InCrO2 (space group C2/m) by PBEsol => density of states within about 0.4 eV of the Fermi level 0.286 states/eV per atom, largest spin moment on one atom 2.653 μB
MnV5B8 (space group C2), biaxially strained by -1% in the (100) plane by r2SCAN => density of states within about 0.4 eV of the Fermi level 0.354 states/eV per atom, spin polarisation near the Fermi level 3.31 %
Cu2Cr3NbS8 (space group R-3m) by r2SCAN => density of states within about 0.4 eV of the Fermi level 0.203 states/eV per atom, spin polarisation near the Fermi level 19.77 %, shear modulus (Hill average) 42.21 GPa, Young's modulus (Hill average) 110.6 GPa, elastic constant C11 159.5 GPa, elastic constant C12 73.43 GPa
TaPt3Se8 (space group C2/m), 8 GPa by LDA => density of states within about 0.4 eV of the Fermi level 0.359 states/eV per atom
Ba2MnNiAs2N (space group P1), ↑↑ spin arrangement by PBEsol => density of states within about 0.4 eV of the Fermi level 0.494 states/eV per atom, spin polarisation near the Fermi level 8.18 %, largest spin moment on one atom 1.246 μB
Y8AsPS4 (space group Amm2) by vdW-DF-C09 => density of states within about 0.4 eV of the Fermi level 0.583 states/eV per atom
RhIn3 (space group Pnma), at 4 GPa by PBEsol => density of states within about 0.4 eV of the Fermi level 0.392 states/eV per atom, enthalpy relative to the P42/mnm structure -21.09 meV/atom
Hf2MnPt9 (space group P4/mmm), ferromagnetic by r2SCAN => density of states within about 0.4 eV of the Fermi level 0.487 states/eV per atom, spin polarisation near the Fermi level 14.20 %, largest spin moment on one atom 4.150 μB
NbMo2Si3C6 (space group P3m1) by LDA => density of states within about 0.4 eV of the Fermi level 0.365 states/eV per atom
Sc4TiMnNi6 (space group P-3m1) by BEEF-vdW => density of states within about 0.4 eV of the Fermi level 0.920 states/eV per atom, spin polarisation near the Fermi level -8.42 %, largest spin moment on one atom 2.998 μB
FePt3Pd12 (space group P4/mmm), at the lattice parameters of FePt3Ni12 by PBEsol (remark: doubtful) => density of states within about 0.4 eV of the Fermi level 1.111 states/eV per atom, largest spin moment on one atom 2.800 μB
Al4B2P5Sb (space group P3m1) by PBEsol (remark: doubtful) => density of states within about 0.4 eV of the Fermi level 0.138 states/eV per atom
Hf5Zr3Pt2Cu2 (space group Cm), at 6 GPa by SG4 => density of states within about 0.4 eV of the Fermi level 0.656 states/eV per atom
Hf4Co2NiPd (space group Pmm2) by r2SCAN => density of states within about 0.4 eV of the Fermi level 0.692 states/eV per atom
GeSi3C3 (space group R3m), at 10 GPa by PBEsol => density of states within about 0.4 eV of the Fermi level 0.200 states/eV per atom
MgY2Ni9 (space group R3m), +0.75% biaxial strain in the (10-10) plane by PBEsol => density of states within about 0.4 eV of the Fermi level 1.028 states/eV per atom, spin polarisation near the Fermi level -15.79 %, largest spin moment on one atom 0.215 μB, energy relative to the unstrained cell 1.185 meV/atom, mean in-plane stress, positive in tension 1.821 GPa
LaSb2 (space group P4/nmm) by PBEsol => density of states within about 0.4 eV of the Fermi level 0.713 states/eV per atom
Fe6GeO8 (space group Fm-3m), at 6 GPa by LAK => density of states within about 0.4 eV of the Fermi level 0.618 states/eV per atom, spin polarisation near the Fermi level -28.51 %, largest spin moment on one atom 2.788 μB
Co6Li2CdSi3 (space group Cmmm) by r2SCAN (remark: doubtful: a missing or small moment may come from starting with too little spin, or none) => density of states within about 0.4 eV of the Fermi level 0.488 states/eV per atom
CaMg5AlGa (space group C2/c) by OFR2 => density of states within about 0.4 eV of the Fermi level 0.380 states/eV per atom
TaW3SSe7 (space group P3m1) by vdW-DF-cx => density of states within about 0.4 eV of the Fermi level 0.199 states/eV per atom
HfRuGe (space group Pnma), +1% biaxial strain in the (100) plane by optB88-vdW => density of states within about 0.4 eV of the Fermi level 0.428 states/eV per atom
Cu7Ru (space group Fm-3m) by PBEsol => density of states within about 0.4 eV of the Fermi level 0.731 states/eV per atom
Cd2Cu5S7 (space group R3m) by PBEsol => density of states within about 0.4 eV of the Fermi level 0.702 states/eV per atom